## TiTaNi2Si2 (space group Amm2), neutral Si vacancy (10-fold site), 24-atom cell
DFT (r2SCAN) results
density of states within about 0.4 eV of the Fermi level: 0.606 states/eV per atom

## Ta2Si (space group I4/mcm), Be_Si defect, dopant: Be, 6.25%
HISS results
density of states within about 0.4 eV of the Fermi level: 0.377 states/eV per atom

## Ir4Ni5 (space group I4/mmm), Vac_Ni[0] defect (next to 6 Ir and 6 Ni), cell size N_atoms = 27
DFT (r2SCAN) results
density of states within about 0.4 eV of the Fermi level: 1.358 states/eV per atom

## La2AuZn4Al3 (space group P-4m2)
r2SCAN+SOC results
density of states within about 0.4 eV of the Fermi level: 0.450 states/eV per atom

## NbMo8 (space group I4/mmm), neutral C interstitial, 27-atom cell
DFT (r2SCAN) results
density of states within about 0.4 eV of the Fermi level: 0.591 states/eV per atom

## ZrIr2Pd (space group P4/mmm), neutral Pd vacancy, 32-atom cell
r2SCAN-L results
density of states within about 0.4 eV of the Fermi level: 0.769 states/eV per atom

## NbSnS2Se2 (space group P-3m1)
r2SCAN+SOC results
density of states within about 0.4 eV of the Fermi level: 0.302 states/eV per atom

## NiAl (space group I41/amd), O_i[0] defect, cell size N_atoms = 36
DFT (r2SCAN) results
density of states within about 0.4 eV of the Fermi level: 0.259 states/eV per atom

## MgSnIn4S8 (space group R3m)
r2SCAN+D3(BJ)-ATM+SOC results
density of states within about 0.4 eV of the Fermi level: 0.161 states/eV per atom

## Ti6Al2P (space group P-62m)
DFT (LDA) results
density of states within about 0.4 eV of the Fermi level: 0.982 states/eV per atom

## ScAuCuGa (space group F-43m)
hybrid DFT (HSE06) results
density of states within about 0.4 eV of the Fermi level: 0.263 states/eV per atom

## Cr4VTe8 (space group P-3m1), Se_Te defect (3-fold site), site fraction 1/16
DFT (r2SCAN) results
density of states within about 0.4 eV of the Fermi level: 0.433 states/eV per atom
spin polarisation near the Fermi level: 63.10 %
net spin moment of the cell: 26.93 μB
largest spin moment on one atom: 3.424 μB

## TiGaAl (space group I41/amd), neutral Ti-on-Al antisite, 24-atom cell
MGGAC results
density of states within about 0.4 eV of the Fermi level: 0.478 states/eV per atom

## Pt2Pd (space group I4/mmm), Co_Pt defect, site fraction 1/18
DFT (r2SCAN) results
density of states within about 0.4 eV of the Fermi level: 1.308 states/eV per atom
spin polarisation near the Fermi level: -8.52 %
largest spin moment on one atom: 2.332 μB

## Cr4AgZnTe8 (space group F-43m)
MS0 results
density of states within about 0.4 eV of the Fermi level: 0.246 states/eV per atom
spin polarisation near the Fermi level: 21.70 %
largest spin moment on one atom: 3.077 μB

## Ni3Sn4 (space group R-3m)
DFT (r2SCAN) results
density of states within about 0.4 eV of the Fermi level: 0.384 states/eV per atom

## FePd3Pt (space group Cm)
DFT (r2SCAN) results
density of states within about 0.4 eV of the Fermi level: 0.883 states/eV per atom
spin polarisation near the Fermi level: -43.73 %
shear modulus (Hill average): 60.85 GPa
Young's modulus (Hill average): 165.6 GPa
largest spin moment on one atom: 3.552 μB
energy of mixing from FePt4 and FePd4 in the I4/m structure: -12.00 meV/atom

## Y6RhIn2 (space group P-62m), In_Y[0] defect (14-fold site), cell size N_atoms = 27
DFT (PBEsol) results
density of states within about 0.4 eV of the Fermi level: 1.181 states/eV per atom

## Ca2Pd6Ge3 (space group P-62m)
SOGGA results
density of states within about 0.4 eV of the Fermi level: 0.478 states/eV per atom

## LaIrCoP2 (space group I-4m2), As_P defect, dopant: As, 25%
DFT (PBEsol) results
density of states within about 0.4 eV of the Fermi level: 0.662 states/eV per atom

## Ba2Pd6AlAs (space group R-3m)
DFT (PBEsol) results
density of states within about 0.4 eV of the Fermi level: 0.382 states/eV per atom

## Ti4MoSi3 (space group Cmmm), Vac_Si[0] defect (next to 1 Mo, 3 Si and 8 Ti), cell size N_atoms = 32
hybrid DFT (HSE06) results
density of states within about 0.4 eV of the Fermi level: 0.555 states/eV per atom

## NaZr2AsTe2 (space group R-3m), Ta_Zr defect, site fraction 1/8
DFT (PBEsol) results
density of states within about 0.4 eV of the Fermi level: 0.310 states/eV per atom

## VW7 (space group P4/mmm), neutral W vacancy (site 2 of 4), 32-atom cell
optB88-vdW results
density of states within about 0.4 eV of the Fermi level: 0.520 states/eV per atom

## V-phase Sc2AlSi2, B_i[0] defect, cell size N_atoms = 30
HSEsol results
density of states within about 0.4 eV of the Fermi level: 0.292 states/eV per atom

## TaMoS2Se2 (space group P3m1), neutral Mo interstitial, 36-atom cell
rVV10 results
remark: doubtful: the cells may differ in a second way, such as a distortion that only some of them made, so their differences needn't come from the stated change
density of states within about 0.4 eV of the Fermi level: 0.450 states/eV per atom

## L12 VCo3
r2SCAN+rVV10 results
density of states within about 0.4 eV of the Fermi level: 0.778 states/eV per atom

## Zr3Ta3Al2C4 (space group P3m1), neutral Zr vacancy (site 1 of 3), 36-atom cell
HISS results
density of states within about 0.4 eV of the Fermi level: 0.260 states/eV per atom

## ordered TiTa0.5Nb0.5Te (space group P4mm)
r2SCAN+D3(BJ) results
density of states within about 0.4 eV of the Fermi level: 0.673 states/eV per atom
energy of mixing from TiNbTe and TiTaTe in the P4/nmm structure: -0.275 meV/atom

## MoVS3Se (space group Pm)
DFT (LDA) results
density of states within about 0.4 eV of the Fermi level: 0.567 states/eV per atom

## LaPt6Ga4 (space group P-6m2), Li_Ga defect (9-fold site), site fraction 1/12
hybrid DFT (HSE06) results
density of states within about 0.4 eV of the Fermi level: 0.328 states/eV per atom

## Bi5Se8 (space group F-43m)
HISS results
density of states within about 0.4 eV of the Fermi level: 0.219 states/eV per atom